Tl₃Bi₂PuTe₆ (C2/m, monoclinic); r2SCAN+rVV10; E_f -0.57 eV atom⁻¹